Simulation summary

| compound | symmetry | method | result |
|---|---|---|---|
| Sc4W2In3C3 | C2/c | r²SCAN | density of states at the Fermi level 0.31 per eV per atom |
| monoclinic LuCs2P2S7 | C2, No. 5 | r2SCAN+rVV10 | dNN(P–S) 1.99 Å; dNN(Lu–S) 2.71 Å; dNN(Cs–S) 3.36 Å |
| orthorhombic GaZn2O2N | Cmc21, No. 36 | r²SCAN | incompressibility 160 GPa |
| Heusler SnNi2Lu | Fm-3m, No. 225 | r²SCAN | average volume of lutetium atoms by Bader partitioning 13.3 Å^3; average volume of nickel atoms by Bader partitioning 15.1 Å^3; average volume of tin atoms by Bader partitioning 20.2 Å^3 |